First-principles data

the second transition state in the aqueous cleavage of the Si-O bond of SiF3-OH by OH⁻, 3 further explicit waters, etchant at 1 mol/L, associative path; at this point: Si-O forms
functional: B3LYP-D4/C-PCM
silicon–oxygen separation along the bond to the leaving group: 1.716 Å
absolute value of the imaginary frequency: 99 cm^-1
length of the partially formed Si-O bond: 2.475 Å
angle between the forming bond and the leaving-group bond: 81 deg

first transition state in the aqueous cleavage of the Si-O bond of SiF3-OGe(OH)3 (a cluster model of SiGe's oxide) by H3PO4, 3 further explicit waters, etchant at 1 mol/L, associative path; at this point: Si-O forms
functional: B3LYP-D4/C-PCM
silicon–oxygen separation along the bond to the leaving group: 1.603 Å
absolute value of the imaginary frequency: 111 cm^-1
length of the partially formed Si-O bond: 2.309 Å
angle between the forming bond and the leaving-group bond: 82 deg

fifth transition state in the aqueous cleavage of the Si-O bond of Si(OH)3-OAl(OH)2(H2O) (a cluster model of a silicate of Al) by HF, 3 further explicit waters, etchant at 1 mol/L, associative path; at this point: Si-O breaks
functional: B3LYP-D4/C-PCM
silicon–oxygen separation along the bond to the leaving group: 2.279 Å
absolute value of the imaginary frequency: 142 cm^-1

second transition state for Si–O bond cleavage in Si(OSiH3)F2-OSiH3 (SiO2 cluster model) by HF in aqueous solution, 1 further explicit water, etchant at 1 mol/L, associative path; at this point: H transfer
functional: B3LYP-D4/C-PCM
silicon–oxygen separation along the bond to the leaving group: 1.820 Å
absolute value of the imaginary frequency: 71 cm^-1